Calculated properties

Compound	Symmetry	Theory	Bulk resistivity times mean free path along the axis where the product is largest [×10⁻¹⁶ Ω m²]
Sc3Cu9Ga2	Immm	DFT-r2SCAN	17.4
Sr2PdPtSn4	Amm2	DFT-r2SCAN	23.8